## Ti4N5 (I4/m), (001) surface
RPBE results
adsorption energy of atomic hydrogen at the GGA-RPBE level: -0.596 eV

## wurtzite-derived BeSiN2
HSE results
magnetic moment per atom: 0.00 μ_B/atom